DFT results

Sr-doped tetragonal (P42/nmc) ZrO2 with Sr on 3.12% of cation sites and compensating vacancies on 1.56% of O sites, clamped to the polar phase's (111) plane at -2% biaxial strain, in its own lowest orientation, one quasi-random Zr31SrO63 cell
functional: DFT-PBEsol
remark: not checked against measurements; the tetragonal cell is distorted, and is tetragonal only on average
ε∞ (mean): 5.44

breakdown of CNC(CH3)NC already adsorbed on ruthenium (0001) into CH3CNC* and CN*
functional: harmonic transition-state theory on r2SCAN+rVV10//rev-vdW-DF2
remark: the same calculation in rev-vdW-DF2 missed its lab check on barriers
log10 of the forward rate constant in s⁻¹ at 200 °C: -0.6
log10 of the forward rate constant in s⁻¹ at 300 °C: 1.7
log10 of the forward rate constant in s⁻¹ at 400 °C: 3.3
lg(k_rev/s⁻¹) at 300 °C, site-normalised, unit coverages: 2.9

gaseous HNSi, name: iminosilylene
functional: ωB97X-D3(BJ)
distance between the nitrogen and silicon atoms: 1.542 angstrom
distance between the nitrogen and hydrogen atoms: 1.000 angstrom
bond angle ∠(H–N–Si): 180 degrees

Pca2₁ Hf0.5Zr0.5O2 with 12.5% Tb on cation sites, compensated by vacancies on 3.12% of O sites, stress-free, one quasi-random Hf14Zr14Tb4O62 cell, single domain, axis 1 the long one and 3 along the polarization as counted from fluorite
functional: DFT (LDA)
remark: not checked against measurements
piezoelectric constant e31: 0.37 C/m²
piezoelectric constant e32: -1.08 C/m²
piezoelectric constant e15: 0.29 C/m²
piezoelectric constant e24: 0.91 C/m²

bare TiN(100), tetrakis(dimethylamido)hafnium adsorbed on a full inhibitor layer of ethanol (bound by EtOH → C2H5O* + ½ H2; 6.7 per nm²), 1.78 nm² cell
functional: transition-state theory on optB88-vdW//r2SCAN+rVV10
remark: not checked against measurements; with estimated vibrations
base-10 logarithm of the rate constant for desorption of the intact molecule in s⁻¹ at 150 °C: 11.4
base-10 logarithm of the rate constant for desorption of the intact molecule in s⁻¹ at 250 °C: 12.9

hydroxyl-covered (0001) plane of α-phase Al2O3 with 15.3 × 10¹⁴ bridging OH groups per cm², ordered monolayer of the silanetriol C18H40O3Si (O-H* + R-Si(OH)3 → O-Si(OH)2R* + H2O, R = octadecyl), 3.41 molecules per nm², 2 per cell
functional: rev-vdW-DF2
remark: not checked against measurements; the silanes aren't cross-linked
energy change per molecule on reaction of the gas with the uncoated surface (negative if energy is released): -1.81 eV
area-normalised energy of reaction between the uncoated substrate and the vapour (negative when exothermic): -6.2 eV/nm²

aqueous [Ru(C2H4NO2)2(H2O)2]⁺, octahedral, doublet, ligand bound by 2 amine N and 2 carboxyl O; ligand, in any protonation state: glycinate
functional: ωB97M-V/SMD//B3LYP-D4 with 12 explicit outer waters
net IAO charge on the outer-sphere waters: 0.28 e

surface reaction cyclo[C(CCH3)CHCHCHCH]* → cyclo[C(CCH3)CCHCHCH]* + H* over the Si-terminated (111) plane of CoSi2
functional: rev-vdW-DF2
C–H distance in the transition state, breaking bond: 1.63 angstrom
absolute value of the transition-state imaginary frequency, frozen slab: 614 1/cm
q_Bader(ads) at the TS: -1.42 e
ΔZPE‡ (forward): -0.13 eV

AlN(10-10), with one NH2 on each top Al and one H on each top N, band of the bend of NH bonded to Al and Hf (the higher in wavenumber of 2 such; one mode per cell) at the reacting site after the step N-H* + HfCl4 → N-HfCl3* + HCl, 0.9 nm² cell
functional: rev-vdW-DF2
remark: the product may have lower forms
wave number (harmonic): 974 1/cm

diamond(111), with one H on each top C atom, reaction C-H* + MoO2Cl2 → C-MoO2Cl* + HCl (ligand exchange on a hydrogen-ended surface), 0.88 nm² cell
functional: transition-state theory on r2SCAN+rVV10
remark: not checked against measurements
log10 of the reaction rate per free site in s⁻¹ from the gas at 1 Torr and 100 °C: -40.8
log10 of the reaction rate per free site in s⁻¹ from the gas at 1 Torr and 200 °C: -31.8
log10 of the reaction rate per free site in s⁻¹ from the gas at 1 Torr and 300 °C: -25.9
log10 of the reaction rate per free site in s⁻¹ from the gas at 1 Torr and 400 °C: -21.7
log10[k(100 °C)/s⁻¹], starting from the adsorbed state: -34.2
log10[k(200 °C)/s⁻¹], starting from the adsorbed state: -24.2

bare C54-TiSi2(001), surface Ti atom (bonded to 7 Si, and to O of the adsorbate; level with the adsorbate-free surface's top heavy atom; one of 2 alike) beside reacted H2O2 (split into OH (on Ti) and OH (on Si and Ti)), coverage 0.64 per nm²
functional: r2SCAN+rVV10
remark: the thin slab distorts; the surface is metastable, as it has a lower form; other products may be lower
smallest bond length d(Ti–Si): 2.56 angstrom
d_max(Ti–Si): 2.88 angstrom
Ti–O(ads) bond length: 2.17 angstrom

polar orthorhombic (Pca21) Hf0.5Zr0.5O2 with Sc on 6.25% of the cation sites and compensating vacancies on 1.56% of the O sites, (001) film at -3% biaxial strain, one quasi-random Hf15Zr15Sc2O63 cell, lowest unconstrained path found for polarization reversal in 32 formula units
functional: HSE06 on r2SCAN+rVV10 geometries
calculated E_gap (at the transition state): 4.94 eV

Pd7P3 (R-3)
functional: RPBE//rev-vdW-DF2
remark: not checked against measurements; counts from a falsely ferromagnetic state of an element
ΔGf at T = 200 °C (harmonic, reference states: solid Pd, black P): -0.496 eV/atom
ΔGf at T = 300 °C (harmonic, reference states: solid Pd, black P): -0.499 eV/atom
ΔGf at T = 400 °C (harmonic, reference states: solid Pd, black P): -0.503 eV/atom

the gas-phase ion-pair formation e⁻ + AlCpCl → AlCp⁺ + Cl⁻ + e⁻
functional: B2GP-PLYP-D3(BJ)//ωB97X-D3(BJ)
remark: not checked against measurements
thermochemical threshold at 0 K: 6.79 eV

diamond-cubic Ge, substitutional Pt, net spin 1 μB at charge -1 and 0 μB at charge -2
functional: hybrid DFT (HSE06)
remark: the spin is unsure
trap level Et − Ev (-2/-1): 0.68 eV
trap depth Ec − Et (-2/-1): 0.11 eV
observed: Ge (Fd-3m): defect level above the valence band 0.2 eV (for Pt, acceptor, second of three levels), defect level below the conduction band 0.2 eV (for Pt, second acceptor level)

amorphous Ta2O5 surface with an OH density of 4.7 nm⁻², reaction O-H* + Hf(NMe2)4 → O-Hf(NMe2)3* + HNMe2 (Hf(NMe2)4 = tetrakis(dimethylamido)hafnium) at a full inhibitor layer of trimethoxy(propyl)silane (bound by Si(nPr)(OMe)3 + H* → SiC5H13O2* + CH4O; 1.6 per nm²), less one molecule per cell,, 1.27 nm² cell, gas at 10 Pa
functional: transition-state theory on ωB97M-V//r2SCAN+rVV10
remark: not checked against measurements; one patch of a glass that a learned potential made; the slab has a lower form; with estimated vibrations
EA (Arrhenius) for volatile product desorption at 250 °C: 0.80 eV
lg(k_des/s⁻¹) for gaseous product desorption, T = 250 °C: 10.6

C40 NbSi2 (P6222)
functional: RPBE
a-axis length: 4.8346 angstrom
c-axis length: 6.6427 angstrom
observed: a = 4.79, c = 6.583 Å (hexagonal, powder, X-ray diffraction)

5-layer stack of BN in Ab Ba Cb Ba Ab stacking, sites lettered from the bottom, anions in capitals
functional: rev-vdW-DF2
remark: not checked against measurements
valence-band maximum (VBM) vs. vacuum above the slab: -5.950 eV
CBM energy referenced to the top-surface vacuum level: -1.770 eV

beta-Si3N4 (P63/m), Bi on Si's site, net spin 0 μB at charge +1 and 1 μB at charge 0
functional: DFT (r2SCAN)
remark: one charge is never the lowest (negative U)
mass-weighted displacement ΔQ between charge states +1 and 0: 1.18 amu^½ Å
maximum atomic displacement between charge states +1 and 0: 0.12 angstrom

reaction 13 Al(CH3CH(CH2)CH3)3(g) + 9/2 [Cu(Me-amd)]2(g) → Cu9Al4(s) + 9 Al(CH3CH(CH2)CH3)2(Me-amd)(g) + 21 CH3C(CH2)CH3(g) + 21/2 H2(g), Me-amd: N,N'-dimethylacetamidinate
functional: optB88-vdW//rev-vdW-DF2
remark: this method missed its lab check, putting depositions too far uphill
electronic energy of reaction: -5.71 eV
free energy change of the reaction at 200 °C, 1 bar of each gas: -25.00 eV
free energy change of the reaction at 300 °C, 1 bar of each gas: -28.41 eV
free energy change of the reaction at 400 °C, 1 bar of each gas: -31.85 eV

perovskite modification of KTaO3, (001) film at -3% biaxial strain, space group P4mm, pseudocubic axes a ≤ b
functional: DFT-PBEsol
remark: the same calculation in PBEsol on the r2SCAN+rVV10 structure missed its lab check; functionals give different space groups
ε∞ along a: 5.13
b-axis optical permittivity: 5.13
ε^∞_cc: 4.53

Pb2ZrTiO6 (R3m), substitutional W impurity at the Ti site
functional: r2SCAN with HSE06 band edges
remark: a charge may not be stable; such peaks were too low in GaN
luminescence peak if a centre of charge +1 captures a hole radiatively: 2.22 eV

hydrogen-terminated silicon (111) surface with a single hydrogen atom on every outermost silicon atom, ordered monolayer of the alkyne C6H10 (Si-H* + R-C≡CH → Si-CH=CHR*, R = butyl), 5.21 molecules per nm², 2 per cell
functional: rev-vdW-DF2
remark: this kind of calculation missed its lab check; such changes were mostly too negative
coating-induced vacuum level shift without band bending: -1.14 eV

AlBrCl(a) → AlCl(a) + Br(a) on the Al-terminated (110) face of Al3Ta
functional: rev-vdW-DF2
remark: this method missed its lab check
Ea from the adsorbed reactant: 0.60 eV

amorphous In-Ga-Zn-O (In:Ga:Zn = 1:3:6), Zn atom (bonded to 4 O; 2.40 Å from the defect) at interstitial H (charge -1; as a hydroxyl; nearest metals Zn at 2.4 Å, Zn at 2.5 Å, Ga at 2.8 Å, Ga at 2.9 Å and Zn at 2.9 Å)
functional: DFT (r2SCAN)
remark: such values missed their lab check; a learned potential made the glass; it may ionize in a larger cell; metals trap two of the electrons, and in HSE06 such forms are almost never as stable as charge +1
zinc-67 quadrupolar coupling C_Q: -17.7 MHz
asymmetry parameter of the nuclear quadrupole interaction: 0.80

amorphous In-Ga-Zn-O (In:Ga:Zn = 2:2:1), O atom (bonded to 2 In and 1 Ga; 3.66 Å from the defect) at interstitial H (charge -1; as H on metal; nearest metals In at 1.9 Å, In at 2.0 Å, Ga at 2.6 Å, Ga at 3.1 Å and In at 3.1 Å)
functional: DFT (r2SCAN)
remark: such values missed their lab check; a learned potential made the glass; usually not the lowest form at this charge
¹⁷O NMR quadrupolar coupling parameter C_Q: 4.51 MHz
asymmetry parameter of the nuclear quadrupole interaction: 0.12

Ti (P63/mmc), in tension along [2-1-10], other stresses relaxed
functional: DFT (r2SCAN)
remark: in r2SCAN the structure is unstable, or nearly so, even before it's strained
lateral strain ε_lat normal to the plane containing the load axis and [0001] at 1% longitudinal tensile strain: -0.4 %
lateral strain ε_lat normal to the plane containing the load axis and [0001] at 2.5% longitudinal tensile strain: -0.9 %
lateral strain ε_lat normal to the plane containing the load axis and [0001] at 5% longitudinal tensile strain: -1.9 %
lateral strain ε_lat normal to the plane containing the load axis and [0001] at 6.2% longitudinal tensile strain: -2.4 %
lateral strain ε_lat normal to the plane containing the load axis and [0001] at 7.5% longitudinal tensile strain: -2.8 %

L10 PdCd
functional: r2SCAN + Boltzmann transport
remark: this method missed its lab check
electron mean free path in the a direction at 295 K, as the ρλ product over the electron-phonon resistivity: 33.9 nm
EMFP at 295 K, ∥ c (ρλ product / phonon-limited resistivity): 38.5 nm
λe along a (current-weighted, T = 295 K): 37.1 nm
electron mean free path along [001], weighted by contribution to the current, at 295 K: 39.7 nm

an isolated pair of neutral P and Zn atoms, lowest electronic state found, relative to the separate atoms
functional: scalar-relativistic ωB97M-V
remark: not checked against measurements
interaction energy at a separation of 1.8 Å: 1.295 eV
interaction energy at a separation of 2 Å: 0.195 eV
interaction energy at a separation of 2.2 Å: -0.181 eV

gas-phase reaction GeMe3(NiPr2) → GeMe3(NHiPr) + propene
functional: transition-state theory on CCSD(T)//PBE0-D3(BJ)
remark: not checked against measurements
log10 of the high-pressure-limit rate constant in s⁻¹ at 200 °C: -16.2
log10 of the high-pressure-limit rate constant in s⁻¹ at 300 °C: -11.1
log10 of the high-pressure-limit rate constant in s⁻¹ at 400 °C: -7.4

Ir (Fm-3m), freestanding nanowire (growth direction [110], diameter 1.24 nm), 23 atoms per repeat, 300 K, current along the wire
functional: RPBE on rescaled r2SCAN geometries
remark: not checked against measurements; functionals differ widely on its moments; its moments gain little, and may vanish with more k-points
conductance in the ballistic limit: 26.7 G₀
ballistic conductance per unit cross-sectional area: 1.68 ×10¹⁵ S/m²
per-area ballistic conductance ratio (G/A)/(G/A)_bulk: 0.844
ratio of electrical conductivity to that of the bulk for a common constant relaxation time: 0.511

wurtzite Al0.67Sc0.33N with B on 4.17% of the cation sites, stress-free, one quasi-random Al30Sc16B2N48 cell, uniform polarization reversal through the layered hexagonal structure
functional: r2SCAN+rVV10
spontaneous polarization Ps (half the switched charge along c): 108.6 μC cm⁻²
mean anion displacement relative to the cations: 1.013 angstrom
path-averaged effective charge of an anion: -3.03 e